Calculated properties

CdAlSbTe in #160
functional: r2SCAN meta-GGA
density: 5.04 g/cm³
cohesive energy: 2.77 eV/atom

Th2SnPo in R-3m
functional: GGA-PBEsol
logarithmic mean energy of the phonons that couple: 7.1 meV
product of λ and the phonons' mean square energy: 30 meV²

NaCaN in #129
functional: r2SCAN meta-GGA
density: 2.86 g/cm³
energy above competing phases: 255 meV/atom
cohesive energy: 2.97 eV/atom

BaAgO<sub>2</sub> in #123
functional: r2SCAN meta-GGA
calculated band gap: 0.00 eV

YFe<sub>2</sub>SiC in #63, NM calculation
functional: r2SCAN meta-GGA
density: 6.18 g/cm³
cohesive energy: 5.52 eV/atom
states at Fermi level: 0.656 per eV per atom

AcCuCdSe3 in Cmcm
functional: HSE06 hybrid DFT
calculated band gap: 1.77 eV

CaTaO<sub>3</sub>(OH) in #4
functional: GGA-PBEsol
magnetic moment: 0.00 μB per atom

NaSb<sub>3</sub>F<sub>10</sub> in #173
functional: at 0 K, r²SCAN
largest clamped Pockels coefficient r: 3.69 pm/V
largest clamped n³r over the permittivity along the field: 2.68 pm/V
clamped n³r in the best direction: 13.1 pm/V

Hf<sub>2</sub>Hg in #139
functional: GGA-PBEsol
resistivity at 300 K of a square wire 8 nm wide: 63.7 μΩ cm

CoSe<sub>2</sub>Cl<sub>2</sub> in #10
functional: HSE06+D3
density: 4.57 g/cm³

CsAc<sub>2</sub>CuSeS<sub>3</sub> in #63
functional: r2SCAN meta-GGA
volume: 30.2 Å³ per atom

Er<sub>2</sub>CBi in #194
functional: PBEsol, quasi-harmonic to first order
mean linear thermal expansion from 300 to 1000 K by PBEsol: 13.5 10⁻⁶/K
mean linear thermal expansion at 300 K by PBEsol: 12.9 10⁻⁶/K
mean Grüneisen parameter at 300 K by PBEsol: 1.91
thermal pressure coefficient at 300 K by PBEsol: 3.40 MPa/K